Simulation summary

With r²SCAN, we obtain for CaGa [Pnma] a reflectance trough wavelength of 440 nm and a minimum reflectance of the dip of 43 %.
With r²SCAN, we obtain for intermetallic La2PdAg [P21/m, #11] a reflectance trough wavelength of 410 nm and a minimum reflectance of the dip of 39 %.